Simulation summary

| crystal | case | theory | remark | ε(+2/0) − E$_{VBM}$ (monolayer MoS$_2$) [eV] | (+2/0) defect level below E$_C$ of 1L MoS$_2$ [eV] | Fermi level above the amorphous SiO$_2$ VBM at which charge states +2 and 0 have equal formation energy [eV] | trap depth below the conduction band of amorphous SiO$_2$, +2/0 transition [eV] |
|---|---|---|---|---|---|---|---|
| O vacancy near the interface of amorphous SiO$_2$ on one-layer MoS$_2$ | 3.5 Å deep in the a-SiO$_2$ layer measured from interface 2, bonded to 2 Si | HSE06+D3(BJ) | one site in one model; includes a wider rearrangement of the stack; not converged with the cell's size; this method missed its lab check | 0.36 | 1.76 | 3.12 | 4.36 |